Calculated properties

compound; space group; method; E_form [eV per atom]
TiPtCo₂; P2₁/m, no. 11; r2SCAN+rVV10; -0.45